First-principles data

We ran LDA on yttrium-doped wurtzite Al0.75Sc0.25N (8.33% of cation sites) ((0001) film, biaxial strain ε = -2%, one Al32Sc12Y4N48 quasirandom cell, no domain walls) (remark: the same calculation in r2SCAN+rVV10 missed its lab check) and found that its piezoelectric constant d33,f of a clamped film (along its normal) is 8.38 pm/V.
When polar orthorhombic (Pca21) Hf0.5Zr0.5O2 with Mg on 3.12% of the cation sites and compensating vacancies on 1.56% of the O sites ((001)-oriented film, ε = +1% (biaxial), one Zr16Hf15MgO63 special quasirandom structure, monodomain, x1 along the long cell axis, x3 along P referenced to fluorite) is calculated with LDA (remark: not checked against measurements), the piezoelectric constant d33,f of a clamped film (along its normal) is -4.71 pm/V.